First-principles data

CrGeO2 in R-3m, (11-3) surface | r2SCAN meta-GGA | electron work function: 3.58 eV
Zr2PtAl3(11-20) slab in #166 | r2SCAN meta-GGA | electron work function: 4.21 eV